Simulation summary

Crystal & Symmetry & measured & Method & Result \\
\hline
MnGa2I4Br4 & C2/m & - & r2SCAN+U+rVV10 shifted to the HSE06 gap & n(0) 1.99; electronic contribution to the dielectric constant 3.96; refractive index at 589 nm 2.06; optical birefringence (λ → ∞) 0.164; birefringence (λ = 589 nm) 0.199; Abbe number Vd 19 \\
BaScIrO6 & P312 & - & r2SCAN shifted to the HSE06 gap & n(0) 2.74; electronic contribution to the dielectric constant 7.49; refractive index at 589 nm 2.46; optical birefringence (λ → ∞) 0.645; birefringence (λ = 589 nm) 1.269; photon energy hν at the 1 per micron onset of direct absorption 1.37 eV \\
Ca3Te2S & P-3m1 & - & r2SCAN+rVV10 shifted to the HSE06 gap & n(0) 2.36; electronic contribution to the dielectric constant 5.57; refractive index at 589 nm 2.51; optical birefringence (λ → ∞) 0.010; birefringence (λ = 589 nm) 0.003; photon energy hν at the 1 per micron onset of direct absorption 3.23 eV \\
Mg3B7O13Cl & F-43c & refractive index = 1.6714 (β-boracite, cubic, at 589 nm, phase stable above 265 C) & r2SCAN shifted to the HSE06 gap & n(0) 1.65; electronic contribution to the dielectric constant 2.73; refractive index at 589 nm 1.66; Abbe number Vd 88; photon energy hν at the 1 per micron onset of direct absorption 8.30 eV; theoretical absorption threshold measured from the band-gap energy 0.33 eV \\
CuMgMn3O8 & Cm & - & r2SCAN+U shifted to the HSE06 gap & n(0) 2.25; electronic contribution to the dielectric constant 5.04; refractive index at 589 nm 2.36; optical birefringence (λ → ∞) 0.091; birefringence (λ = 589 nm) 0.079; photon energy hν at the 1 per micron onset of direct absorption 2.77 eV \\
Na3OsO4(OH)2 & P21/m & - & r2SCAN shifted to the HSE06 gap & n(0) 1.95; electronic contribution to the dielectric constant 3.82; refractive index at 589 nm 2.15; optical birefringence (λ → ∞) 0.172; birefringence (λ = 589 nm) 0.205; photon energy hν at the 1 per micron onset of direct absorption 2.23 eV \\
NaLi2LaBr6 & R3 & - & r2SCAN+rVV10 shifted to the HSE06 gap & n(0) 1.79; electronic contribution to the dielectric constant 3.19; refractive index at 589 nm 1.82; optical birefringence (λ → ∞) 0.012; birefringence (λ = 589 nm) 0.013; Abbe number Vd 36 \\
Y2GeI2 & R-3m & - & r2SCAN+rVV10 shifted to the HSE06 gap & n(0) 3.25; electronic contribution to the dielectric constant 10.5; refractive index at 589 nm 2.75; optical birefringence (λ → ∞) 0.688; birefringence (λ = 589 nm) 0.635; photon energy hν at the 1 per micron onset of direct absorption 1.02 eV \\
MgAlO(AsO4) & C2/c & - & r2SCAN shifted to the HSE06 gap & n(0) 1.71; electronic contribution to the dielectric constant 2.92; refractive index at 589 nm 1.73; optical birefringence (λ → ∞) 0.056; birefringence (λ = 589 nm) 0.057; Abbe number Vd 53 \\
Sr3Cr2O8 & P1 & - & r2SCAN+U shifted to the HSE06 gap & n(0) 2.03; electronic contribution to the dielectric constant 4.10; refractive index at 589 nm 2.22; optical birefringence (λ → ∞) 0.069; birefringence (λ = 589 nm) 0.141; photon energy hν at the 1 per micron onset of direct absorption 2.34 eV \\
Cs2Sn(IO3)6 & R-3 & - & r2SCAN shifted to the HSE06 gap & n(0) 1.94; electronic contribution to the dielectric constant 3.76; refractive index at 589 nm 1.99; optical birefringence (λ → ∞) 0.093; birefringence (λ = 589 nm) 0.100; Abbe number Vd 25 \\
V4Co5Sb5 & I-4 & - & r2SCAN shifted to the HSE06 gap & n(0) 4.48; electronic contribution to the dielectric constant 20.1; refractive index at 589 nm 6.58; optical birefringence (λ → ∞) 0.008; birefringence (λ = 589 nm) 0.498; photon energy hν at the 1 per micron onset of direct absorption 1.72 eV \\